compound, case, method, remark, result
"hydroxylated rutile SnO2(110), with 4.7 terminal OH and 4.7 bridging OH per nm²", "ordered monolayer of the silanetriol C18H40O3Si (O-H* + R-Si(OH)3 → O-Si(OH)2R* + H2O, R = octadecyl)", r²SCAN+rVV10 on rev-vdW-DF2 geometries, this kind of calculation missed its lab check; sensitive to the slab's thickness; the silanes aren't cross-linked, preferred areal density based on per-molecule energy (3.11 versus 4.66) 3.11 molecules/nm²
bare monoclinic ZrO2(-111), "ordered monolayer of the carboxylic acid C13H23F3O2 (R-COOH → RCOO* + H*, R = 12,12,12-trifluorododecyl, H* on a surface anion)", optB88-vdW on rev-vdW-DF2 geometries, this kind of calculation missed its lab check, preferred areal density based on per-molecule energy (2.25 versus 4.51) 2.25 molecules/nm²
bare anatase TiO2(101), "ordered monolayer of the phosphonic acid C11H26NO3P (R-PO(OH)2 → RPO3H* + H*, R = 11-aminoundecyl, H* on a surface anion)", BEEF-vdW on rev-vdW-DF2 geometries, "this kind of calculation missed its lab check; at one density or more, protons moved, so the layer isn't quite the equation's product", "surface density that minimises the energy per adsorbed molecule (2.58, 3.45 and 5.17 compared) 2.58 molecules/nm²"
"bare tetragonal SrTiO3(001), SrO-ended", "ordered monolayer of the phosphonic acid C4H11O3P (R-PO(OH)2 → RPO3H* + H*, R = butyl, H* on a surface anion)", BEEF-vdW on rev-vdW-DF2 geometries, "this kind of calculation missed its lab check; at one density or more, protons moved, so the layer isn't quite the equation's product; at one density or more, includes a rearrangement of the surface", "surface density that minimises the energy per adsorbed molecule (2.2, 3.3 and 4.95 compared) 2.20 molecules/nm²"